ωB97X-D3(BJ) gives the prereaction complex for the ligand exchange TiHF3(g) + AlH3(g) → TiH2F2(g) + AlH2F(g) (singlet) a Ti-F distance (bond that the reaction breaks) of 1.74 Å, a Ti-F Mayer bond order (bond that the reaction breaks) of 1.02, a Al-H distance (bond that the reaction breaks) of 1.73 Å, a Al-H Mayer bond order (bond that the reaction breaks) of 0.43, a Ti-H distance (bond that the reaction forms) of 1.82 Å and a Ti-H Mayer bond order (bond that the reaction forms) of 0.51.